DFT results

- Sn2GeSi3C2 in Pmm2: N12-SX theoretical E_gap 0.0 eV
- Sc2BiO (001) in P4/nmm, slab thickness = 8.3 Å: LDA DOS within ~0.2 eV of E_F 0.786 states/eV per atom
- ScMo5 in C2/m: OFR2 DOS within ~0.2 eV of E_F 0.694 states/eV per atom
- IrSn in P-3m1, Si_{Sn} center, 1/18 substitution: HSE06 DOS within ~0.4 eV of E_F 0.284 states/eV per atom
- Ni12ZnSb3 in P4/mmm: SevenNet-0 (machine-learned potential) E_form -0.1 eV/atom
- TlAgMnSnBr6 in R3: PBEsol theoretical E_gap 1.4 eV
- Pd2Au12AlIn in Cmmm: PBEsol theoretical density 16.88 g cm⁻³, mean nearest-neighbour (NN) spacing 2.813 Å, a-axis length 5.690 Å, unit-cell parameter b 16.60 Å, length of lattice vector c 5.660 Å, average nearest-neighbor distance around In (CN = 12) 2.856 Å
- LaIrSn3 (100) in I4mm, slab thickness = 4.8 Å: HSE06 WF 4.0 eV